DFT results

tetragonal NbIr2Ga [I4/mmm]; r2SCAN (remark: without LO-TO splitting); ω_max(Γ) 231 cm^-1
orthorhombic Li9Bi2Sb [Immm]; PET-OMAD-S (machine-learned potential); Voigt–Reuss–Hill shear modulus 20.23 GPa; Young's modulus E in the Hill approximation 49.38 GPa; highest Γ-point phonon frequency of the simulation cell 386.3 cm^-1; ΔH_mix relative to Li3Sb (Fm-3m) and Li3Bi (Fm-3m) 1.313 meV/atom; polycrystalline Poisson's ratio ν (Hill average) 0.220; polycrystalline longitudinal elastic wave velocity vl 3.484 km s⁻¹